Calculated properties

rev-vdW-DF2 gives the band of the Si-O stretch of OH bonded to Hf and Si (one mode per cell) at the reacting site before the step O-HfI3* + H → O-HfI2* + HI (earlier: HfI4 binds at O-H and loses I as HI) on α-cristobalite SiO2(101) with 4.9 single silanols per nm² (1.6 nm² cell) (remark: not checked against measurements; less sure, as it couples to atoms that were held) an infrared intensity per cell for polarization perpendicular to the surface of 42 km/mol.